Calculated properties

The point defect V<sub>Pd</sub><sup>0</sup> in Fe<sub>5</sub>NiPdPt [Pmm2] (32-atom cell, from the pure elements) was studied in DFT-r2SCAN, where its defect formation enthalpy ΔH<sub>f</sub> equals 2.51 eV.
A 2D form of S<sub>2</sub>Te [C2] (1 layer) was studied in TASK, where its ionization potential equals 5.83 eV.